First-principles data

Ba<sub>4</sub>BrI<sub>4</sub>P in C2/m, +0.8% biaxial strain in the (100) plane; r2SCAN meta-GGA; longest center-to-vertex distance in the I coordination polyhedron: 3.635 Å; strain along the (100) plane normal: -0.233 %
BrGaI<sub>2</sub> in C2/m, at 1.5 GPa; HSE06+D3; longest center-to-vertex distance in the I coordination polyhedron: 2.474 Å; volumetric change: -16.84 %